Computed values

Sr6Se2TeS3 in Cm by DFT-PBEsol (remark: doubtful: it relaxed to a cell whose proportions differ from the given one's by over 8%) → heat of formation -2.06 eV atom⁻¹
Sc2N in I41/amd by DFT (LDA) (remark: doubtful: it includes the strain energy of another functional's geometry) → heat of formation -1.67 eV atom⁻¹
Sc3Sb2S in P-3m1 by DFT-HSE06 (remark: doubtful: it includes the strain energy of another functional's geometry) → heat of formation -1.39 eV atom⁻¹
ScTi2Ga4 intermetallic in I4/mmm, tetragonal by BEEF-vdW (remark: doubtful: it includes the strain energy of another functional's geometry) → heat of formation -0.48 eV atom⁻¹
SrRuPF in P4/nmm, tetragonal by rev-vdW-DF2 (remark: doubtful: it includes the strain energy of another functional's geometry) → heat of formation -2.11 eV atom⁻¹
W2SnS5Te in Cm, sheet, 1 layer by MS-PBEl (remark: doubtful: it includes the strain energy of another functional's geometry) → heat of formation -0.31 eV atom⁻¹
TaW2S5Se in Cm, monoclinic by r2SCAN+D3(BJ) → heat of formation -1.02 eV atom⁻¹
PtAg3 intermetallic in R-3m, rhombohedral by mBEEF (remark: doubtful: it includes the strain energy of another functional's geometry) → heat of formation 0.00 eV atom⁻¹
Ta2Pd3 in I4/mmm by DFT-HSE06 (remark: doubtful: it includes the strain energy of another functional's geometry) → heat of formation -0.39 eV atom⁻¹
Ba2TiS3Se in Immm, orthorhombic by SG4 (remark: doubtful: it includes the strain energy of another functional's geometry) → heat of formation -1.72 eV atom⁻¹
MgSn2Pb2Se5 (magnesium tin lead selenide) in Cm, monoclinic by SevenNet-l3i5 (machine-learned potential) → heat of formation -0.62 eV atom⁻¹
AgZn2AlSe4 (silver zinc aluminum selenide) in I-42m, tetragonal by SevenNet-l3i5 (machine-learned potential) → heat of formation -0.66 eV atom⁻¹